AuNiSb [F-43m], neutral Au vacancy, 24-atom cell, from the pure elements by GGA-PBEsol → formation energy E_f 0.73 eV
La1 Ti2 Zn9 [R-3m] by PBEsol+DMFT → maximum dynamically screened moment of a d shell in the paramagnetic state 0.817 μB, largest unscreened (instantaneous) d-shell local moment 1.896 μB
HfZrTi2Se8, sheet by rev-vdW-DF2 → electron affinity (EA) 5.45 eV
6R-TaS2 [R3m], Te substituting for S (site 1 of 4), 1 in 16 by vdW-DF2 (remark: doubtful: the cells may differ in a second way, such as a distortion that only some of them made, so their differences needn't come from the stated change) → electronic DOS in a window of about ±0.4 eV centered on the Fermi energy 0.527 states/eV per atom
Co1 Si1 Sr1 [P4/nmm], neutral nitrogen interstitial, supercell size: 24 atoms, reference: pure elements by r²SCAN-L (remark: doubtful: it includes the strain energy of another functional's geometry) → formation energy E_f -1.62 eV
C1 Si1 W2 [Pmm2] by PET-MAD-S 1.6 (machine-learned potential) → bulk modulus K 268 GPa
(0 0 1) C2 U1 W1 surface [Pnma], slab thickness = 5.5 Å by HSE → calculated E_g 0.00 eV
Cu2 Pd1 [I4/mmm] by HSE → electronic DOS in a window of about ±0.4 eV centered on the Fermi energy 0.174 states/eV per atom
Ir5 P1 Zr1 [P4/mmm] by r²SCAN → electronic DOS in a window of about ±0.4 eV centered on the Fermi energy 0.524 states/eV per atom
O10 Pb4 S1 Te1 [Cm] by MACE-MPA-0 (machine-learned potential) → formation energy -1.38 eV per atom
(1 0 0) Co1 Cr1 Rh2 surface [I4/mmm], slab thickness = 3.7 Å by r²SCAN → work function Φ 4.69 eV
Pd2 Ti1 [C2/m] by r²SCAN → volume per atom 15.2 Å3/atom